Simulation summary

* TiCoGe (Pnma, #62): SevenNet-l3i5 (machine-learned potential) bulk modulus 165 GPa
* YAg3Sb2 (P-3m1): SevenNet-0 (machine-learned potential) formation energy -0.35 eV/atom